Calculated properties

Crystal	System	Method	Remark	Average high-frequency dielectric constant ε_∞
HfO2 in the tetragonal P42/nmc phase with 12.5% cerium substitution on the cation sublattice	ε_xx = ε_yy = 0% referred to the polar phase's (111) plane, this phase's own lowest-energy orientation, one SQS realization, Hf28Ce4O64	GGA-PBEsol	not checked against measurements; the tetragonal cell is distorted, and is tetragonal only on average	5.56